Computed values

In2AlAs3 [P3m1]; GW (G0W0@PBE); calculated band gap: 0.84 eV
MgTaNbO6 [P-421m], -2.4% uniaxial strain along [001]; HSE06@PBE; calculated band gap: 4.37 eV